gas-phase dissociative ionization e⁻ + Ru(MeCp)2 → Ru(MeCp) + MeCp⁺ + 2 e⁻; PBE0-D3(BJ)//ωB97X-D3(BJ) (remark: not checked against measurements; a ground state's spin is unsure); thermochemical threshold at 0 K 13.73 eV
gas-phase dissociative ionization e⁻ + SnCl2(OMe2) → SnCl(OMe2) + Cl⁺ + 2 e⁻; r2SCAN-D4//ωB97X-D3(BJ) (remark: not checked against measurements); thermochemical threshold at 0 K 17.17 eV
gas-phase dissociative electron attachment e⁻ + SiH2(NsBu2) → SiH(NsBu2) + H⁻; PBE0-D3(BJ)//ωB97X-D3(BJ) (remark: not checked against measurements); thermochemical threshold at 0 K 1.63 eV
gas-phase dissociative ionization e⁻ + MoMe(CO)3 → MoMe(CO)2 + CO⁺ + 2 e⁻; r2SCAN-D4//ωB97X-D3(BJ) (remark: not checked against measurements); thermochemical threshold at 0 K 15.80 eV